First-principles data

[PET-OMat-S (machine-learned potential)] TaSi5C6 (#156), substitutional N on the C site (site 3 of 6), 1 out of 24: substitution energy = -1.15 eV
[GGA-PBEsol] cristobalite-like GeSe2 (I-42d), (110) surface, 8.2 Å film: surface energy per unit area = 0.53 J m⁻²
[PBE+D3(BJ)] CrNbS4 (#8), two-dimensional crystal, 2 layers thick: work function φ = 5.96 eV
[r²SCAN] TiSi2O6 (#5): mean atomic volume = 14.3 Å³/atom
[GGA-PBE] ordered SnS0.4Se0.6 (#12), substitutional As on the S site, 1 out of 6: theoretical energy gap between occupied and unoccupied states = 0.000 eV
[DFT-LDA] ordered Hf0.25Ti0.75NCl (#35), two-dimensional crystal, layer count 1 (remark: doubtful): VBM depth below vacuum = 6.59 eV
[GGA-PBE] Ga3AsSb2(11-20) surface (#156), 4.3 Å thick film: VBM depth below vacuum = 4.98 eV
[GGA-PBE] CdZrN2 (#166), substitutional O on the N site, 1 out of 14: theoretical widest gap in the density of states around EF = 1.810 eV, theoretical energy gap between occupied and unoccupied states = 0.000 eV
[GGA-PBE] Co3NiSi8 (#69), substitutional Fe on the Co site (site 2 of 2), 1 out of 6: electronic DOS in a window of about ±0.4 eV centered on the Fermi energy = 0.331 states/eV per atom
[GGA-PBEsol] Ga3AsP2 (#4), substitutional Cd on the Ga site (site 2 of 3), 1 out of 12: unit cell dimension a = 3.878 Å, lattice parameter b = 6.460 Å, c-axis length = 10.34 Å, average bond length at the dopant site (4 nearest neighbors) = 2.503 Å, relative variation of the volume per atom = 1.527 %
[r²SCAN] In4AlSb2As3 (C2) (remark: doubtful: it includes the strain energy of another functional's geometry): formation enthalpy = -0.35 eV/atom
[DFT-LDA] Ga2S3(100) surface (#44), 9.1 Å thick film: surface energy per unit area = 0.62 J m⁻²
[HSE] TiSnS3Se (#156), neutral S monovacancy (site 1 of 3), 24-atom host supercell: theoretical energy gap between occupied and unoccupied states = 0.000 eV, total spin moment ms of the cell = 2 μB, maximum atom-resolved spin moment = 0.635 μB
[GGA-PBE] CoPtSi2 (#4): mean atomic volume = 12.9 Å³/atom
[GGA-PBEsol] YNi5 (#191), substitutional Hf on the Y site, 1 out of 6: electronic DOS in a window of about ±0.4 eV centered on the Fermi energy = 1.194 states/eV per atom, spin polarization P close to the Fermi level = -18.29 %, maximum atom-resolved spin moment = 0.263 μB
[GGA-PBEsol] ordered PdSi0.75Ge0.25 (#6): theoretical density = 8.140 g/cm³, mean nearest-neighbour distance = 2.439 Å, unit cell dimension a = 5.590 Å, lattice parameter b = 3.476 Å, c-axis length = 6.116 Å, β (conventional cell) = 90.02 °
[optB86b-vdW] Zr2Ag, (001) film, about 12 Å thick, with Hf for the outermost Zr: work function φ = 4.02 eV
[DFT-LDA] ScAlN2 (R-3m), (10-10) surface, 4.3 Å film: electron affinity χ = 3.61 eV
[PET-MAD-S 1.6 (machine-learned potential)] AlGa3PBi2Sb (Cm): bulk elastic modulus = 50 GPa
[r²SCAN] WCr2Si6(001) surface (#21), 19.2 Å thick film (remark: doubtful): work function φ = 4.14 eV
[vdW-DF-cx] WO3 (#14), substitutional N on the O site (site 2 of 3), doped with 4.17% nitrogen: total spin moment ms of the cell = 1 μB, maximum atom-resolved spin moment = 0.648 μB
[PET-MAD-S 1.6 (machine-learned potential)] ordered Sr0.5Ca0.5Mg2(10-10) surface (#186), 11.0 Å thick film: surface energy per unit area = 0.64 J m⁻²
[GGA-PBEsol] Mg4ZnO5 (Immm), (010) surface, 8.4 Å film: theoretical Eg^dir = 2.787 eV
[GGA-PBEsol] Fe3Co4 (#107): unit cell dimension a = 2.778 Å, c-axis length = 19.67 Å
[DFT-LDA] BN (Fmm2), sheet, 5 layers (remark: doubtful: it includes the strain energy of another functional's geometry): cleavage energy Ecl = 0.14 J m⁻²
[GGA-PBE] WSiC2(11-20) surface (#186), 7.7 Å thick film: work function φ = 4.66 eV
[GGA-PBEsol] HfSiC2 (#156), substitutional Al on the Si site (site 2 of 2), 1 out of 8 (remark: doubtful: it includes the strain energy of another functional's geometry): substitution energy = 1.13 eV
[PBE+D3] ordered Sn0.25Ge0.75(11-20) surface (#160), 8.3 Å thick hydrogen-passivated film: electron affinity χ = 3.74 eV
[GGA-PBE] CoAg(11-20) surface (#187), 5.4 Å thick film: surface energy per unit area = 1.04 J m⁻²
[GGA-PBEsol] Mg3ZnCd2Te6 (#157): longitudinal sound velocity vl (polycrystalline) = 3.466 km s⁻¹, S-wave velocity of the polycrystalline material = 1.668 km s⁻¹, Debye characteristic temperature from elastic data = 174.7 K
[GGA-PBE] W, (110) film, about 11 Å thick, with Ta for the outermost W: electronic DOS in a window of about ±0.2 eV centered on the Fermi energy = 0.587 states/eV per atom
[GGA-PBE] ordered W0.25Mo0.75GeSi (#99), substitutional Bi on the Si site (next to 3 Ge, 3 Mo, 2 Si and 2 W), 1 out of 8: unit cell dimension a = 4.701 Å, c-axis length = 8.214 Å, average bond length at the dopant site (10 nearest neighbors) = 2.810 Å, relative variation of the volume per atom = 4.237 %